First-principles data

We ran r2SCAN molecular dynamics on one impact of a neutral 50 eV Ar atom on bare Mo(110) (incident along the normal, aimed at a point 0.1 Å from the highest Mo atom, on a line that passes 0.10 Å from Mo at the top and 1.47 Å from Mo 2.1 Å below the top, slab at 0 K) (remark: one trajectory, not a mean) and found that its final kinetic energy E$_{k}$ of the atoms left behind after a 579 fs simulation is 6.54 eV, its potential-energy increase ΔE$_{p}$ in the final frame, at 579 fs is 10.97 eV and its energy dissipated by the damping representing the surrounding solid by the end of the 579 fs run is 21.32 eV.